Simulation summary

Calculations on the (V_Si + F_C) complex in 4H-silicon carbide (4H polytype, charge +1, spin 1, on the hexagonal site of Si and the quasi-cubic site of C, about Cs symmetry, nucleus: F with 2 Si at 1.88 Å, part of the defect, 3.27 Å from the atom with the most spin) with r2SCAN on HSE06 geometries (remark: rough, as it's sensitive to the k-mesh; in a test radical the isotropic part was over 25% off the all-electron value) yield a Fermi contact hyperfine constant for ¹⁹F of -15.7 MHz and an anisotropic hf coupling A_aniso of ¹⁹F (A∥ = A_iso + 2A_aniso) of -1.13 MHz.
Calculations on the (F_i + Al_Si) complex in α-quartz silica (charge -1, spin 1/2, about C1 symmetry, nucleus: F with 1 Si at 1.75 Å and 1 O at 1.99 Å, part of the defect, 1.99 Å from the atom with the most spin) with r2SCAN on HSE06 geometries (remark: in a test radical the isotropic part was over 25% off the all-electron value) yield a Fermi contact hyperfine constant for ¹⁹F of 368 MHz and an anisotropic hf coupling A_aniso of ¹⁹F (A∥ = A_iso + 2A_aniso) of 504 MHz.
With HSE, we obtain for the (H_i + F_i) complex in monoclinic zirconia (charge -1, spin 1/2, about C1 symmetry, nucleus: F with 3 Zr at 2.11 to 2.48 Å and 2 O at 2.26 to 2.27 Å, part of the defect, 3.43 Å from the atom with the most spin) (remark: this charge is never the stable one; in a test radical the isotropic part was over 25% off the all-electron value) a Fermi contact hyperfine constant for ¹⁹F of 5.13 MHz and an anisotropic hf coupling A_aniso of ¹⁹F (A∥ = A_iso + 2A_aniso) of 3.02 MHz.
Calculations on the (V_Ga + F_N) complex in gallium nitride (GaN) (charge +1, spin 1, about Cs symmetry, nucleus: F with 3 Ga at 2.08 to 2.11 Å, part of the defect, 3.6 Å from the atom with the most spin) with HSE (remark: the ground state is unsure; in a test radical the isotropic part was over 25% off the all-electron value) yield a Fermi contact hyperfine constant for ¹⁹F of -5.55 MHz and an anisotropic hf coupling A_aniso of ¹⁹F (A∥ = A_iso + 2A_aniso) of 1.11 MHz.